## orthorhombic SrTmCuSe3 (Cmcm, No. 63)
r2SCAN shifted to the HSE06 gap results
n_a(589 nm): 2.77
refractive index along the b axis at 589 nm: 2.68
c-axis refractive index at 589 nm: 2.76